DD-r2SCAN run on monoclinic hafnium(IV) oxide in #14, hydrogen–nitrogen defect pair (H_i–N_O), oxygen site having 3 hafnium neighbours, mean distance 2.08 Å, excess of spin-up over spin-down worth 1 μB at charge +3 and 0 μB at charge +2, charge +3 relaxed to a metastable form (remark: it has rearranged away from the named sites; one charge is never the lowest (negative U); the pair isn't bound at some charges; the host also self-traps holes; such values missed their lab check) finished: vertical absorption energy for exciting a valence band electron to the defect at charge +3 = 2.47 eV
r2SCAN run on β-trisilicon tetranitride, hydrogen–carbon defect pair (H_i–C_Si), total magnetic moment 1 μB for q = -2 and 0 μB for q = -3, metastable configuration at q = -3 (remark: it has rearranged away from the named sites; one charge is never the lowest (negative U); such energies were too low in their lab check) finished: vertical optical ionization energy, electron to the conduction band, initial charge state -3 = 2.98 eV, photon energy of vertical emission on hole capture at charge -3, if radiative = 2.01 eV
r2SCAN run on alpha-quartz silicon(IV) oxide in #154, palladium atom occupying a silicon lattice site (Pd_Si), M_tot = 0 μ_B at q = -2, M_tot = 1 μ_B at q = -3 (remark: a lower electronic state was found; an unsure charge correction; one charge would lose its carrier to a band; a lower state was found; such energies were too low in their lab check) finished: vertical optical ionization energy, electron to the conduction band, initial charge state -3 = 2.45 eV, photon energy of vertical emission on hole capture at charge -3, if radiative = 4.15 eV
HISS run on monoclinic zirconium(IV) oxide in #14, germanium atom occupying a zirconium lattice site (Ge_Zr), M_tot = 0 μ_B at q = 0, M_tot = 1 μ_B at q = -1 (remark: one charge is never the lowest (negative U); such values missed their lab check) finished: vertical optical ionization energy, electron to the conduction band, initial charge state -1 = 3.72 eV
HISS run on indium gallium zinc oxide (InGaZnO4) in #10, phosphorus atom occupying an oxygen lattice site (P_O), ordered cation arrangement, at the O site with 2 Ga and 2 Zn nearest neighbours, mean distance 2.03 Å, net magnetization 0 μB in charge state +1 and 1 μB in charge state 0, metastable structure in charge state +1 (remark: one charge is never the lowest (negative U); such values missed their lab check) finished: vertical optical ionization energy, electron to the conduction band, initial charge state 0 = 2.94 eV, photon energy of vertical emission on hole capture at charge 0, if radiative = 1.10 eV
DD-r2SCAN run on beta-gallium sesquioxide, oxygen vacancy (V_O), oxygen site having 4 gallium neighbours, mean distance 2.01 Å, excess of spin-up over spin-down worth 0 μB at charge +2 and 1 μB at charge +1, charge +1 relaxed to a metastable form (remark: one charge is never the lowest (negative U); such values missed their lab check) finished: vertical optical ionization energy, electron to the conduction band, initial charge state +1 = 2.12 eV
r2SCAN run on 4H-carborundum in #186, carbon self-interstitial (C_i), M_tot = 1 μ_B at q = -1, M_tot = 0 μ_B at q = -2 (remark: such energies were too low in their lab check) finished: vertical optical ionization energy, electron to the conduction band, initial charge state -2 = 0.69 eV, photon energy of vertical emission on hole capture at charge -2, if radiative = 1.92 eV
r2SCAN run on diamond cubic Si in Fd-3m, interstitial B, net spin 1 μB at charge 0 and 0 μB at charge -1 (remark: one charge is never the lowest (negative U); such energies were too low in their lab check) finished: vertical optical ionization energy, electron to the conduction band, initial charge state -1 = 0.40 eV, photon energy of vertical emission on hole capture at charge -1, if radiative = 0.37 eV, vertical absorption energy for exciting a valence band electron to the defect at charge 0 = 0.77 eV